[DFT (r2SCAN)] tantalum silicide (TaSi2) (space group P6222), free-standing 1.09 nm thick (0001) film, 5-atomic-layer-thick film: relaxed interlayer spacing (layers 1 and 2 from the top) = 2.213 Å, relaxed interlayer spacing (layers 2 and 3 from the top) = 2.200 Å, relaxed interlayer spacing (layers 3 and 4 from the top) = 2.200 Å